Simulation summary

MnCrO3 (space group #2)
functional: r²SCAN+U
ΔE to next VB (same spin): 0.37 eV

PbAm2O2 (space group I4/mmm)
functional: r²SCAN
absorptive part of the interband relative permittivity at 0.5 eV: 34
absorptive part of the interband relative permittivity at 0.75 eV: 32
absorptive part of the interband relative permittivity at 1 eV: 26
absorptive part of the interband relative permittivity at 1.25 eV: 17
absorptive part of the interband relative permittivity at 1.5 eV: 9.9
absorptive part of the interband relative permittivity at 2 eV: 3.2